Calculated properties

Calculations on ZnCd3Se4O12 in P-1 with r2SCAN meta-GGA (remark: doubtful: it includes the strain energy of another functional's geometry) yield an energy of mixing from CdSeO3 and ZnSeO3 in the Pnma structure of 4.928 meV/atom.